Simulation summary

compound & space group & theory & cell volume per atom [Å3/atom] \\
\hline
CH4N2O & Pnma & rVV10 & 8.1 \\